DFT results

crystal & system & method & remark & result \\
\hline
substitutional B on the W site in amorphous WN & unweighted average over sites & RPBE on r²SCAN geometries & not checked against measurements; a learned potential made the glass & ΔE_sub, reference: bulk B, bulk W 0.21 eV \\
P substituting for one Si atom at a depth of 2.6 Å in Si-terminated RhSi(011) (MnP structure) & indexed with b < a < c & r²SCAN+rVV10 on rescaled rev-vdW-DF2 geometries & the same calculation in rev-vdW-DF2 missed its lab check on pure metals & formation energy of substitutional P at the Si site relative to PH3(g) − 3/2 H2(g) and Si(s) 0.11 eV; seg. energy (ref. like site at depth 4.2 Å, negative favors this site) 0.14 eV \\
Pt in place of one Si atom 5.0 Å below the Ni/Si-terminated NiSi(010) surface & axes b < a < c & rev-vdW-DF2 & this method missed its lab check on pure metals & E_sub (Pt replacing Si, solid Pt and Si as references) 1.52 eV \\
Ga in place of one Si atom 2.7 Å below the Si-terminated hexagonal MoSi2(10-11) surface & - & BEEF-vdW on rescaled rev-vdW-DF2 geometries & the same calculation in rev-vdW-DF2 missed its lab check on pure metals & formation energy of substitutional Ga at the Si site relative to GaH3(g) − 3/2 H2(g) and Si(s) -0.76 eV; seg. energy (ref. like site at depth 4.5 Å, negative favors this site) 0.00 eV \\